First-principles data

r²SCAN predicts that YTiSi [#129] has a magnetic moment of 0.1 μ_B/atom.
r²SCAN gives Ca2Pd [I4/mmm] a magnetic moment of 0.0 μ_B/atom.
r2SCAN+U gives Li₃MoF₆ [#155] a magnetic moment of 0.0 μ_B/atom.
r²SCAN gives KNaPb2O3 [P213] a magnetic moment of 0.0 μ_B/atom.
PBEsol gives LaZn2In4 [Cmmm] a magnetic moment of 0.0 μ_B/atom.
r²SCAN gives LiSrSCl [#123] a magnetic moment of 0.0 μ_B/atom.
r2SCAN+rVV10 predicts that Mg6Al6As8S15 [P2/m] has a magnetic moment of 0.0 μ_B/atom.
r²SCAN gives Y3SnC [Pm-3m] a magnetic moment of 0.0 μ_B/atom.
PBEsol predicts that LaMgPd [P-62m] has a magnetic moment of 0.0 μ_B/atom.
rev-vdW-DF2 gives ThTe₄ [#139] a magnetic moment of 0.0 μ_B/atom.
r²SCAN gives BaBiO₂I [#63] a magnetic moment of 0.0 μ_B/atom.
PBEsol predicts that PaSb [#225] has a magnetic moment of 0.0 μ_B/atom.